First-principles data

Task: estimate the r2SCAN meta-GGA result for HfNiZn11 (space group #12).
Answer: states at Fermi level with spin-orbit coupling 0.27 per eV per atom and cohesive energy with spin-orbit coupling 2.22 eV/atom

Q: What does r2SCAN meta-GGA give for AuPd8Si2 (space group #71)?
A: The states at Fermi level with spin-orbit coupling is 0.37 per eV per atom.

Task: estimate the r2SCAN meta-GGA result for Pd3PtBi4 (space group Cm).
Answer: states at Fermi level with spin-orbit coupling 0.47 per eV per atom

Task: estimate the r2SCAN meta-GGA result for HfSnTa2 (space group #11).
Answer: states at Fermi level with spin-orbit coupling 0.60 per eV per atom

Q: What does r2SCAN meta-GGA give for Ni8Pt2Sn (space group #12)?
A: The states at Fermi level with spin-orbit coupling is 1.16 per eV per atom.

Q: What does r2SCAN meta-GGA give for Au6SnZn12 (space group #166)?
A: The states at Fermi level with spin-orbit coupling is 0.26 per eV per atom.

Q: What does r2SCAN meta-GGA give for B2VW (space group #26)?
A: The states at Fermi level with spin-orbit coupling is 0.44 per eV per atom and the cohesive energy with spin-orbit coupling is 6.83 eV/atom.

Q: What does r2SCAN meta-GGA give for IrSrZn3 (space group #12)?
A: The states at Fermi level with spin-orbit coupling is 0.46 per eV per atom.

Q: What does r2SCAN meta-GGA give for YbRu2Al10 (space group Cmcm)?
A: The states at Fermi level with spin-orbit coupling is 0.56 per eV per atom.

Q: What does r2SCAN meta-GGA give for Ni2Sn (space group #194)?
A: The states at Fermi level with spin-orbit coupling is 0.60 per eV per atom.

Task: estimate the r2SCAN+rVV10 result for La6S4Sn (space group #63).
Answer: states at Fermi level with spin-orbit coupling 0.63 per eV per atom

Q: What does r2SCAN meta-GGA give for KPdSn (space group #12)?
A: The states at Fermi level with spin-orbit coupling is 0.23 per eV per atom.